According to GGA-PBE, TiTa2V6 (space group P-3m1) has a volume of 15 Å³ per atom.
At the r2SCAN+rVV10 level, KLiBeTe2 (space group I-4m2) shows a volume of 26 Å³ per atom.